| compound | symmetry | theory | remark | ΔEf [eV atom⁻¹] |
|---|---|---|---|---|
| Fe2Co3Pd | P4mm | GAM | - | 0.00 |
| ordered SnSe0.6Te0.4 | #12 | LDA | doubtful: it includes the strain energy of another functional's geometry | -0.39 |
| GaPd6Y | #123 | PBEsol | - | -0.67 |
| BiSbSe2Te | P21/m | r2SCAN+rVV10 | - | -0.27 |
| PtPd2Sc3 | #123 | r2SCAN | - | -1.07 |
| MgSr2P2 | #36 | LDA | doubtful: it includes the strain energy of another functional's geometry | -1.09 |
| AgW5 | #65 | BLYP | - | 0.43 |
| Al7N3Sb4 | #146 | AM05 | doubtful: it includes the strain energy of another functional's geometry | -0.35 |
| InAuSSe | #24 | PBEsol | - | -0.27 |
| CuAgScSi | #216 | LAK | - | -0.04 |
| Ta3MoGeP3 | Amm2 | PET-OMAD-S (machine-learned potential) | - | -0.77 |
| AlTi3C | #221 | HSE06 | doubtful: it includes the strain energy of another functional's geometry | -0.69 |
| SnNbTa2S8 | #25 | LDA | doubtful: it includes the strain energy of another functional's geometry | -0.89 |
| LiSO3F | C2/m | rVV10 | - | -1.86 |
| Ga3AlInBi3Sb2 | P1 | r2SCAN+SOC | doubtful: it includes the strain energy of another functional's geometry | -0.09 |
| Zn5S3SeTe | #160 | HSE06 | - | -0.84 |
| Ir10WTa | #12 | PBEsol | - | -0.32 |
| BiCuLi2 | #63 | HSE06 | - | -0.37 |
| Ca2CdNSb | P4/mmm | optB86b-vdW | - | -0.82 |
| Pt2TaMg | #123 | HSE06 | doubtful: it includes the strain energy of another functional's geometry | -0.87 |
| Al6C3TeS2 | #5 | LDA | doubtful: it includes the strain energy of another functional's geometry | -0.38 |
| InSbSSe2 | #156 | optPBE-vdW | - | -0.43 |
| AgSbSn2 | P4/mmm | WC | - | 0.08 |
| Au3Al | #221 | rMS-RPBEl | - | -0.27 |
| ZnAu2SiSe4 | #82 | PBEsol+D3(BJ) | - | -0.16 |
| SrHfPd2 | P4/mmm | optB86b-vdW | - | -0.64 |
| IrTaGe | #187 | MACE-MPA-0 (machine-learned potential) | - | -0.48 |
| ZnCaSi2N4 | #82 | SevenNet-0 (machine-learned potential) | - | -0.99 |
| TlVF3 | #221 | HSE06 | - | -2.68 |
| VSnS4 | #160 | MACE-MPA-0 (machine-learned potential) | doubtful: it includes the strain energy of another functional's geometry | -0.39 |
| Cu4PdYb | #216 | HSE06 | - | -0.25 |
| GaInCu2Se2S2 | #42 | r2SCAN | - | -0.62 |